First-principles data

With LDA, we obtain for NaKN2Cl [C2/m, no. 12] (remark: doubtful: it includes the strain energy of another functional's geometry) a K2N2Cl–Na2N2Cl mixing energy (C2/m endmembers as reference) of 13.65 meV atom⁻¹.